First-principles data

Task: estimate the r²SCAN result for an O vacancy near the interface of SiO₂ on the polar faces of 4H-SiC (depth 3.1 Å from interface 1 into amorphous SiO₂, 4H-SiC Si face (0001)) (remark: one site in one model; shallow levels aren't counted).
Answer: favoured charge state with the Fermi energy at the 4H-SiC VBM 2 e and defect charge state with the Fermi level at the conduction band edge of 4H-SiC 0.00 e

Q: What does r²SCAN give for a substitutional P at the Si dangling-bond site (three C neighbours) near the interface between Al₂O₃ and 4H-SiC(0001) (0.9 Å deep in 4H-SiC, interface 1, Si-face (0001) 4H-SiC/Al₂O₃) (remark: one site in one model; shallow levels aren't counted)?
A: The favoured charge state with the Fermi energy at the 4H-SiC VBM is 1 e and the defect charge state with the Fermi level at the conduction band edge of 4H-SiC is 0.00 e.